Computed values

crystal, case, theory, remark, result
N occupying the oxygen site in a-InGaZnO₄, "original O-site coordination: 1 Zn + 3 In at 1.91, 2.09, 2.18 and 2.27 Å, respectively", DFT-HSE06, "a learned potential made the glass; not checked against measurements, and a related check on crystals missed; the RPA puts such levels lower in energy; one site in one model", transition level below conduction band (+1/-1) 1.49 eV
F_O in amorphous In-Ga-Zn-O (In:Ga:Zn = 1:2:1), "fourfold oxygen site, bonds of 1.95 and 1.98 Å to Ga, 2.03 Å to Zn and 2.16 Å to In before defect formation", HISS, "a learned potential made the glass; not checked against measurements; one site in one model; the ion has left its site, so it's more like an interstitial near a neutral vacancy; includes a lasting rearrangement of the glass", transition level below conduction band (+1/-1) -0.47 eV
self-trapped hole center in the peroxide configuration (q = +2) in amorphous In-Ga-Zn oxide (3:2:1 cation ratio), "on atoms within a few Å of an O site at the top of the valence band, originally bonded to Ga at 1.96 Å, Zn at 1.97 Å, Zn at 2.04 Å, In at 2.32 Å", DFT-r2SCAN, "a learned potential made the glass; not checked against measurements, and a related check on crystals missed; one site in one model", transition level below conduction band (+2/0) 1.27 eV; transition level above valence band (+2/0) 0.17 eV
peroxide state of self-trapped holes (charge +2) in amorphous In-Ga oxide with cation ratio In:Ga = 1:2, "on atoms within a few Å of an O site at the VBM, initial O–Ga bond lengths 1.85, 1.89 and 1.92 Å", HISS, "a learned potential made the glass; not checked against measurements, and a related check on crystals missed; one site in one model", transition level below conduction band (+2/0) 2.21 eV; transition level above valence band (+2/0) 1.74 eV
interstitial O₂ in amorphous InGaZnO_x (In:Ga:Zn = 1:4:1), "at the edge of a void, where it stays an S = 1 O₂ molecule at net charge 0, one O with no metal neighbor and the other attached to In at 2.62 Å", DD-PBE0, "a learned potential made the glass; not checked against measurements, and a related check on crystals missed; one site in one model", transition level below conduction band (-1/-2) 1.29 eV
an interstitial O2 molecule in amorphous In-Ga-Zn oxide (In:Ga:Zn = 4:1:1), "at a site beside a void where it rests at charge 0 as a triplet O2 molecule, with O bonded to no metal, and O bonded to In at 2.48 Å", DFT-HSE06, "a learned potential made the glass; not checked against measurements, and a related check on crystals missed; one site in one model; includes a lasting rearrangement of the glass", transition level below conduction band (0/-2) 0.43 eV; transition level below conduction band (0/-1) 0.60 eV; transition level below conduction band (-1/-2) 0.25 eV
O at an interstitial site in amorphous In-Ga-Zn oxide (In:Ga:Zn = 10:1:1 at. ratio), "where, in charge state 0, a peroxide bond joins an O lying 2.23 and 2.25 Å from two In atoms to an O lying 1.97 Å from Zn and 2.26 and 2.41 Å from two In atoms", HISS, "a learned potential made the glass; not checked against measurements, and a related check on crystals missed; a single hole may be bound too weakly; one site in one model", transition level below conduction band (0/-1) 0.49 eV; transition level below conduction band (-1/-2) 1.06 eV; transition level above valence band (0/-1) 2.49 eV; transition level above valence band (-1/-2) 1.92 eV
Si adatom on a freestanding h-BN monolayer, -, dielectric-dependent range-separated hybrid r2SCAN, the conduction band edge is a weakly bound state; a charge is only barely stable; such values missed their lab check, transition level below conduction band (+2/+1) 7.68 eV